Ag2Bi2TeSCl4 in Amm2 | PBE (remark: doubtful: it includes the strain energy of another functional's geometry) | ΔE_mix vs. Cmcm AgBiSCl2 and Cmcm AgBiTeCl2 -3.702 meV/atom